Computed values

trigonal InGa2TeSe2 in P3m1, #156, (0001) biaxial strain, ε∥ = +3.6%, ε⊥ = 0 by rVV10 (remark: doubtful: the gap is so narrow that the bands may be crossed or inverted) -> calculated VBM–CBM gap 0.06 eV
cinnabar-type HgSe, +3% biaxial strain parallel to (11-20) by HSE06+D3(BJ) -> calculated VBM–CBM gap 1.35 eV; vs experiment: unstrained HgSe (F-43m): band gap 0.0 eV (zero-gap material)
orthorhombic LaAu2Zn2 in Fmmm, #69 by hybrid DFT (HSE06) -> calculated VBM–CBM gap 0.00 eV
orthorhombic MgCd2Ti3Ru3Ir3 in Imm2, #44 by DFT (r2SCAN) -> calculated VBM–CBM gap 0.00 eV
orthorhombic La2O in Cmc21, #36 by HSE03 -> calculated VBM–CBM gap 0.00 eV
rhombohedral Pt2Au3 in R-3m, #166, -1% biaxial strain parallel to (0001) by hybrid DFT (HSE06) -> calculated VBM–CBM gap 0.00 eV
monoclinic ScLu2AlO6 in C2/m, #12 by DFT (PBEsol) -> calculated VBM–CBM gap 3.81 eV
tetragonal Sr2Ni2OSe2F2 in I4/mmm, #139, 12 GPa by HSE12s -> calculated VBM–CBM gap 0.00 eV
orthorhombic Lu2Sc2S4BrCl3 in Fmm2, #42 by HSE06+D3 -> calculated VBM–CBM gap 3.31 eV
orthorhombic MgRuSn in Pmmm, #47, using the MgRuGa cell parameters by HISS -> calculated VBM–CBM gap 0.00 eV
monoclinic HgCdSe2 in Cm, #8, using the HgCdS2 cell parameters by DFT (PBEsol) -> calculated VBM–CBM gap 0.30 eV
L10 MnPd, ε = -2.25% along [110], all other strain components zero by LDA (VWN) -> calculated VBM–CBM gap 0.00 eV
trigonal CsCdTlCl6 in P312, #149, +0.75% biaxial strain parallel to (0001) by r2SCAN50+SOC -> calculated VBM–CBM gap 6.48 eV
monoclinic Cu2ZnGeSeSTe2 in Cm, #8 by hybrid DFT (HSE06) (remark: doubtful) -> calculated VBM–CBM gap 0.49 eV
hexagonal SrHgSi in P63/mmc, #194 by SOGGA -> calculated VBM–CBM gap 0.00 eV
Ta2Co in I4/mcm, -3% biaxial strain in the (001) plane by hybrid DFT (HSE06) -> calculated VBM–CBM gap 0.00 eV; vs experiment: unstrained Ta2Co (C16, I4/mcm): band gap 0 eV (a metal, no gap)